Calculated properties

Mg2 S3 Zn1 (Cmc2_1, orthorhombic) (temperature: 300) was studied in Boltzmann equation in r²SCAN+rVV10, where its mean lattice thermal conductivity in r2SCAN with dispersion forces at 300 K equals 14.05 W/(m K), its lattice thermal conductivity in its worst direction at 300 K by the Boltzmann equation in r2SCAN equals 12.91 W/(m K), its ratio of the best direction's lattice thermal conductivity to the worst's at 300 K by the Boltzmann equation in r2SCAN equals 1.20, its mean width of the phonons, as a share of their frequency, at 300 K by the Boltzmann equation in r2SCAN equals 0.92 % and its share of the lattice thermal conductivity that is tunnelling between modes at 300 K by the Boltzmann equation in r2SCAN equals 1.21 %. ScSbS3 (Pnma) (temperature: 300) was studied in Boltzmann equation in r²SCAN+rVV10, where its mean lattice thermal conductivity in r2SCAN with dispersion forces at 300 K equals 2.63 W/(m K), its lattice thermal conductivity in its worst direction at 300 K by the Boltzmann equation in r2SCAN equals 1.12 W/(m K), its ratio of the best direction's lattice thermal conductivity to the worst's at 300 K by the Boltzmann equation in r2SCAN equals 4.72, its mean width of the phonons, as a share of their frequency, at 300 K by the Boltzmann equation in r2SCAN equals 2.25 % and its share of the lattice thermal conductivity that is tunnelling between modes at 300 K by the Boltzmann equation in r2SCAN equals 7.85 %. Al2 Ga1 P3 (P3m1, trigonal) (temperature: 300) was studied in Boltzmann equation in r²SCAN+rVV10, where its mean lattice thermal conductivity in r2SCAN with dispersion forces at 300 K equals 52.0 W/(m K), its lattice thermal conductivity in its worst direction at 300 K by the Boltzmann equation in r2SCAN equals 37.64 W/(m K), its ratio of the best direction's lattice thermal conductivity to the worst's at 300 K by the Boltzmann equation in r2SCAN equals 1.57, its mean width of the phonons, as a share of their frequency, at 300 K by the Boltzmann equation in r2SCAN equals 0.45 % and its share of the lattice thermal conductivity that is tunnelling between modes at 300 K by the Boltzmann equation in r2SCAN equals 0.30 %. Within Boltzmann equation in r²SCAN+rVV10, Be1 Te2 Zn1 (I-42d, tetragonal) (temperature: 300) is found to have a mean lattice thermal conductivity in r2SCAN with dispersion forces at 300 K of 16.8 W/(m K), a lattice thermal conductivity in its worst direction at 300 K by the Boltzmann equation in r2SCAN of 15.90 W/(m K), a ratio of the best direction's lattice thermal conductivity to the worst's at 300 K by the Boltzmann equation in r2SCAN of 1.08, a mean width of the phonons, as a share of their frequency, at 300 K by the Boltzmann equation in r2SCAN of 0.50 % and a share of the lattice thermal conductivity that is tunnelling between modes at 300 K by the Boltzmann equation in r2SCAN of 0.86 %. As1 In4 P3 (I-42m, tetragonal) (temperature: 300) was studied in Boltzmann equation in r²SCAN+rVV10, where its mean lattice thermal conductivity in r2SCAN with dispersion forces at 300 K equals 39.0 W/(m K), its lattice thermal conductivity in its worst direction at 300 K by the Boltzmann equation in r2SCAN equals 37.11 W/(m K), its ratio of the best direction's lattice thermal conductivity to the worst's at 300 K by the Boltzmann equation in r2SCAN equals 1.08, its mean width of the phonons, as a share of their frequency, at 300 K by the Boltzmann equation in r2SCAN equals 0.60 % and its share of the lattice thermal conductivity that is tunnelling between modes at 300 K by the Boltzmann equation in r2SCAN equals 0.00 %. MgCd3Se4 (P-43m) (temperature: 300) was studied in Boltzmann equation in r²SCAN+rVV10, where its mean lattice thermal conductivity in r2SCAN with dispersion forces at 300 K equals 4.8 W/(m K), its lattice thermal conductivity in its worst direction at 300 K by the Boltzmann equation in r2SCAN equals 4.76 W/(m K), its ratio of the best direction's lattice thermal conductivity to the worst's at 300 K by the Boltzmann equation in r2SCAN equals 1.00, its mean width of the phonons, as a share of their frequency, at 300 K by the Boltzmann equation in r2SCAN equals 1.90 % and its share of the lattice thermal conductivity that is tunnelling between modes at 300 K by the Boltzmann equation in r2SCAN equals 3.00 %. Within Boltzmann equation in r²SCAN+rVV10, Mg3 Te4 Zn1 (I-42m, tetragonal) (temperature: 300) is found to have a mean lattice thermal conductivity in r2SCAN with dispersion forces at 300 K of 10.94 W/(m K), a lattice thermal conductivity in its worst direction at 300 K by the Boltzmann equation in r2SCAN of 10.80 W/(m K), a ratio of the best direction's lattice thermal conductivity to the worst's at 300 K by the Boltzmann equation in r2SCAN of 1.02, a mean width of the phonons, as a share of their frequency, at 300 K by the Boltzmann equation in r2SCAN of 0.90 % and a share of the lattice thermal conductivity that is tunnelling between modes at 300 K by the Boltzmann equation in r2SCAN of 1.00 %. As1 Cd2 I1 (I-42d, tetragonal) (temperature: 300) was studied in Boltzmann equation in r²SCAN+rVV10, where its mean lattice thermal conductivity in r2SCAN with dispersion forces at 300 K equals 0.70 W/(m K), its lattice thermal conductivity in its worst direction at 300 K by the Boltzmann equation in r2SCAN equals 0.68 W/(m K), its ratio of the best direction's lattice thermal conductivity to the worst's at 300 K by the Boltzmann equation in r2SCAN equals 1.02, its mean width of the phonons, as a share of their frequency, at 300 K by the Boltzmann equation in r2SCAN equals 6.10 % and its share of the lattice thermal conductivity that is tunnelling between modes at 300 K by the Boltzmann equation in r2SCAN equals 17.00 %. Within Boltzmann equation in r²SCAN+rVV10, As1 Cu1 Ge1 Se1 (Pca2_1, orthorhombic) (temperature: 300) is found to have a mean lattice thermal conductivity in r2SCAN with dispersion forces at 300 K of 7.45 W/(m K), a lattice thermal conductivity in its worst direction at 300 K by the Boltzmann equation in r2SCAN of 6.98 W/(m K), a ratio of the best direction's lattice thermal conductivity to the worst's at 300 K by the Boltzmann equation in r2SCAN of 1.16, a mean width of the phonons, as a share of their frequency, at 300 K by the Boltzmann equation in r2SCAN of 1.70 % and a share of the lattice thermal conductivity that is tunnelling between modes at 300 K by the Boltzmann equation in r2SCAN of 2.00 %. Ca1 Sc2 Te4 (C2/m, monoclinic) (temperature: 300) was studied in Boltzmann equation in r²SCAN+rVV10, where its mean lattice thermal conductivity in r2SCAN with dispersion forces at 300 K equals 3.74 W/(m K), its lattice thermal conductivity in its worst direction at 300 K by the Boltzmann equation in r2SCAN equals 2.30 W/(m K), its ratio of the best direction's lattice thermal conductivity to the worst's at 300 K by the Boltzmann equation in r2SCAN equals 2.22, its mean width of the phonons, as a share of their frequency, at 300 K by the Boltzmann equation in r2SCAN equals 1.72 % and its share of the lattice thermal conductivity that is tunnelling between modes at 300 K by the Boltzmann equation in r2SCAN equals 3.06 %. Within Boltzmann equation in r²SCAN+rVV10, Cd1 Mg1 Se2 (I-42d, tetragonal) (temperature: 300) is found to have a mean lattice thermal conductivity in r2SCAN with dispersion forces at 300 K of 5.18 W/(m K), a lattice thermal conductivity in its worst direction at 300 K by the Boltzmann equation in r2SCAN of 5.17 W/(m K), a ratio of the best direction's lattice thermal conductivity to the worst's at 300 K by the Boltzmann equation in r2SCAN of 1.00, a mean width of the phonons, as a share of their frequency, at 300 K by the Boltzmann equation in r2SCAN of 1.20 % and a share of the lattice thermal conductivity that is tunnelling between modes at 300 K by the Boltzmann equation in r2SCAN of 2.07 %. Mg4 Se5 Zn1 (Cmc2_1, orthorhombic) (temperature: 300) was studied in Boltzmann equation in r²SCAN+rVV10, where its mean lattice thermal conductivity in r2SCAN with dispersion forces at 300 K equals 11.5 W/(m K), its lattice thermal conductivity in its worst direction at 300 K by the Boltzmann equation in r2SCAN equals 10.04 W/(m K), its ratio of the best direction's lattice thermal conductivity to the worst's at 300 K by the Boltzmann equation in r2SCAN equals 1.32, its mean width of the phonons, as a share of their frequency, at 300 K by the Boltzmann equation in r2SCAN equals 0.83 % and its share of the lattice thermal conductivity that is tunnelling between modes at 300 K by the Boltzmann equation in r2SCAN equals 2.15 %. Bi3 O1 Sr5 (Pnma, orthorhombic) (temperature: 300) was studied in Boltzmann equation in r²SCAN+rVV10 (remark: without scattering by electrons; metallic, and in good metals electrons carry most of the heat; the lattice part leaves out scattering by electrons, so may be too high), where its mean lattice thermal conductivity in r2SCAN with dispersion forces at 300 K equals 0.587 W/(m K), its lattice thermal conductivity in its worst direction at 300 K by the Boltzmann equation in r2SCAN equals 0.52 W/(m K) and its ratio of the best direction's lattice thermal conductivity to the worst's at 300 K by the Boltzmann equation in r2SCAN equals 1.28. Within Boltzmann equation in r²SCAN+rVV10, In1 Sb1 Te3 (P2_1/m, monoclinic) (temperature: 300) (remark: without scattering by electrons) is found to have a mean lattice thermal conductivity in r2SCAN with dispersion forces at 300 K of 1.2 W/(m K), a lattice thermal conductivity in its worst direction at 300 K by the Boltzmann equation in r2SCAN of 0.51 W/(m K) and a ratio of the best direction's lattice thermal conductivity to the worst's at 300 K by the Boltzmann equation in r2SCAN of 3.21. Cd2 Cu1 Ga1 Te4 (I-4, tetragonal) (temperature: 300) was studied in Boltzmann equation in r²SCAN+rVV10, where its mean lattice thermal conductivity in r2SCAN with dispersion forces at 300 K equals 4.6 W/(m K), its lattice thermal conductivity in its worst direction at 300 K by the Boltzmann equation in r2SCAN equals 4.27 W/(m K), its ratio of the best direction's lattice thermal conductivity to the worst's at 300 K by the Boltzmann equation in r2SCAN equals 1.12, its mean width of the phonons, as a share of their frequency, at 300 K by the Boltzmann equation in r2SCAN equals 1.74 % and its share of the lattice thermal conductivity that is tunnelling between modes at 300 K by the Boltzmann equation in r2SCAN equals 2.13 %. Within Boltzmann equation in r²SCAN+rVV10, Ag1 Cd1 In1 Se3 (I-42d, tetragonal) (temperature: 300) is found to have a mean lattice thermal conductivity in r2SCAN with dispersion forces at 300 K of 0.801 W/(m K), a lattice thermal conductivity in its worst direction at 300 K by the Boltzmann equation in r2SCAN of 0.79 W/(m K), a ratio of the best direction's lattice thermal conductivity to the worst's at 300 K by the Boltzmann equation in r2SCAN of 1.03 and a mean width of the phonons, as a share of their frequency, at 300 K by the Boltzmann equation in r2SCAN of 4.53 %. Cd4 Te5 Zn1 (I-4, tetragonal) (temperature: 300) was studied in Boltzmann equation in r²SCAN+rVV10, where its mean lattice thermal conductivity in r2SCAN with dispersion forces at 300 K equals 4.06 W/(m K), its lattice thermal conductivity in its worst direction at 300 K by the Boltzmann equation in r2SCAN equals 3.68 W/(m K), its ratio of the best direction's lattice thermal conductivity to the worst's at 300 K by the Boltzmann equation in r2SCAN equals 1.16, its mean width of the phonons, as a share of their frequency, at 300 K by the Boltzmann equation in r2SCAN equals 2.14 % and its share of the lattice thermal conductivity that is tunnelling between modes at 300 K by the Boltzmann equation in r2SCAN equals 2.90 %. Within Boltzmann equation in r²SCAN+rVV10, Be1 O3 Zn2 (Cmc2_1, orthorhombic) (temperature: 300) is found to have a mean lattice thermal conductivity in r2SCAN with dispersion forces at 300 K of 20.6 W/(m K), a lattice thermal conductivity in its worst direction at 300 K by the Boltzmann equation in r2SCAN of 18.49 W/(m K), a ratio of the best direction's lattice thermal conductivity to the worst's at 300 K by the Boltzmann equation in r2SCAN of 1.20, a mean width of the phonons, as a share of their frequency, at 300 K by the Boltzmann equation in r2SCAN of 0.92 % and a share of the lattice thermal conductivity that is tunnelling between modes at 300 K by the Boltzmann equation in r2SCAN of 1.13 %. Within Boltzmann equation in r²SCAN+rVV10, C1 Er2 Te1 (R-3m, rhombohedral) (temperature: 300) (remark: without scattering by electrons; metallic, and in good metals electrons carry most of the heat; the lattice part leaves out scattering by electrons, so may be too high) is found to have a mean lattice thermal conductivity in r2SCAN with dispersion forces at 300 K of 8.1 W/(m K), a lattice thermal conductivity in its worst direction at 300 K by the Boltzmann equation in r2SCAN of 8.00 W/(m K) and a ratio of the best direction's lattice thermal conductivity to the worst's at 300 K by the Boltzmann equation in r2SCAN of 1.05. Within Boltzmann equation in r²SCAN+rVV10, Cd1 Cu2 Se2 Sn1 Te2 (C2, monoclinic) (temperature: 300) is found to have a mean lattice thermal conductivity in r2SCAN with dispersion forces at 300 K of 3.87 W/(m K), a lattice thermal conductivity in its worst direction at 300 K by the Boltzmann equation in r2SCAN of 3.43 W/(m K), a ratio of the best direction's lattice thermal conductivity to the worst's at 300 K by the Boltzmann equation in r2SCAN of 1.21, a mean width of the phonons, as a share of their frequency, at 300 K by the Boltzmann equation in r2SCAN of 2.70 % and a share of the lattice thermal conductivity that is tunnelling between modes at 300 K by the Boltzmann equation in r2SCAN of 2.28 %. Y3AuO (Pnma) (temperature: 300) was studied in Boltzmann equation in r²SCAN+rVV10 (remark: without scattering by electrons; metallic, and in good metals electrons carry most of the heat; the lattice part leaves out scattering by electrons, so may be too high), where its mean lattice thermal conductivity in r2SCAN with dispersion forces at 300 K equals 2.91 W/(m K), its lattice thermal conductivity in its worst direction at 300 K by the Boltzmann equation in r2SCAN equals 2.56 W/(m K) and its ratio of the best direction's lattice thermal conductivity to the worst's at 300 K by the Boltzmann equation in r2SCAN equals 1.26.